Calculated properties

RPBE + a Boltzmann size-effect model gives α-Ti (P6_3/mmc, No. 194) (averaged over orientations, single crystal with fully diffuse surfaces) (remark: the lattice has imaginary phonons at 295 K in one or more functionals) a thin-film resistivity at 295 K and 5 nm thickness of 56.8 micro-ohm cm, a thin-film resistivity at 295 K and 10 nm thickness of 50.7 micro-ohm cm, a thin-film resistivity at 295 K and 20 nm thickness of 47.7 micro-ohm cm and a thin-film resistivity at 295 K and 50 nm thickness of 46.1 micro-ohm cm.
transition-state theory on r²SCAN+rVV10 (no better than guessing on published processes) predicts that the initial uptake of bis(ethylcyclopentadienyl)ruthenium after the inhibitor (dimethylamino)trimethylsilane (100 Pa; a full layer wherever it stays) on amorphous WO3 with 4.1 OH per nm² (a model of tungsten's native oxide) versus methylated amorphous SiO2 (a model of SiOCH), with 2.8 Si-CH3 and 1.4 OH per nm² (precursor at 10 Pa) (remark: this method missed its lab check on sticking probabilities; first steps on ideal surfaces, not a film's selectivity; one patch of a glass that a learned potential made; the slab may have a lower form; this approach missed its lab check on selectivity; uptake on oxidised W is rough) has a log₁₀(r(oxidised W)/r(SiOCH)), T = 150 °C of -10.3, a log₁₀(r(oxidised W)/r(SiOCH)), T = 250 °C of -9.3 and a log₁₀(r(oxidised W)/r(SiOCH)), T = 350 °C of -8.5.
rev-vdW-DF2 predicts that the reaction SiF* → F* + Si* on Ru/Si-terminated CsCl-type RuSi(110) has a r(F···Si) of the scissile bond in the transition structure of 2.13 Å, a magnitude of the imaginary frequency at the transition state in the rigid-slab approximation of 25 1/cm, a net Bader charge of the adsorbate at the transition state of -0.19 e and a ZPVE correction to the forward barrier height of -0.03 eV.
optB88-vdW//rev-vdW-DF2 gives the splitting of an adsorbed N2 molecule into 2 N adatoms on Ni(111) (remark: not checked against measurements) a ΔE of reaction with adsorbates at infinite separation of 0.09 eV.
scalar-relativistic MP2 predicts that a pair of neutral Ne and Cs atoms in vacuum (lowest electronic state found, relative to the separate atoms) (remark: not checked against measurements) has an interatomic potential at 0.2 Å of 9731.1 eV, an interatomic potential at 0.25 Å of 5998.3 eV, an interatomic potential at 0.3 Å of 3986.4 eV, an interatomic potential at 0.4 Å of 1980.2 eV, an interatomic potential at 0.45 Å of 1433.5 eV and an interatomic potential at 0.5 Å of 1061.8 eV.
r²SCAN+rVV10//rev-vdW-DF2 gives the dissociation of adsorbed SiO into adsorbed O and Si on Si-terminated tetragonal MoSi2(112) (remark: not checked against measurements; the surface itself rearranges) a ΔE of reaction with adsorbates at infinite separation of 0.08 eV.
transition-state theory on HSE06-D3(BJ)//r²SCAN+rVV10 predicts that the reaction SiH4(g) → SiH3* + H* (dissociative adsorption) at the two atoms of one dimer (bare Ge and bare Ge) on clean Si0.5Ge0.5(001)-2×1, strained to the lattice of Si (−2.0%) (2.36 nm² cell) (remark: r2SCAN+rVV10 missed its lab check on barriers; one random arrangement of the alloy) has a log10 of the reaction rate per free site in s⁻¹ from the gas at 1 Torr and 400 °C of 0.9, a log10 of the reaction rate per free site in s⁻¹ from the gas at 1 Torr and 600 °C of 1.5, a log10 of the reaction rate per free site in s⁻¹ from the gas at 1 Torr and 800 °C of 1.9, a log10 of the reaction rate per free site in s⁻¹ from the gas at 1 Torr and 1000 °C of 2.2, a log10(k/s⁻¹) from the adsorbed state at 400 °C of 7.1 and a log10(k/s⁻¹) from the adsorbed state at 600 °C of 8.1.
hybrid DFT (HSE06) gives a B_Al-V_Al pair in wurtzite AlN (charge -2, spin 1/2, about C1 symmetry, nucleus: Al with 4 N at 1.88 to 1.94 Å, 1.94 Å from the atom with the most spin) (remark: the isotropic part lacks core polarization) a ²⁷Al Fermi contact coupling A_iso of -29.0 MHz and a ²⁷Al dipolar hyperfine coupling b (A∥ = a_iso + 2b) of 0.79 MHz.